NbWB2 (Amm2), (010) surface, 4.8 Å film
functional: MACE-MPA-0 (machine-learned potential)
surface energy per unit area: 3.31 J m⁻²

PbSnSe2 (R-3m), (11-20) surface, 6.5 Å film
functional: PBE
surface energy per unit area: 0.46 J m⁻²

C49 TiSi2 (Cmcm), (001) surface, 8.9 Å film
functional: PBE
surface energy per unit area: 1.65 J m⁻²

KYAl8 (C2/m), (010) surface, 6.4 Å film
functional: LDA
surface energy per unit area: 0.96 J m⁻²

AuSbTe2 (11-20) surface (R3m), d_slab = 6.2 Å
functional: MACE-MPA-0 (machine-learned potential)
surface energy per unit area: 0.32 J m⁻²

In6PN5 (P31m), (10-10) surface, 10.9 Å film
functional: PBEsol
surface energy per unit area: 1.30 J m⁻²

HZO (110) surface (I41/a), d_slab = 3.6 Å
functional: vdW-DF-cx
remark: doubtful: it includes the strain energy of another functional's geometry
surface energy per unit area: 1.26 J m⁻²

Ag2TaNbO6 (R-3), (11-20) surface, 10.9 Å film
functional: LDA
remark: doubtful: it includes the strain energy of another functional's geometry
surface energy per unit area: 1.22 J m⁻²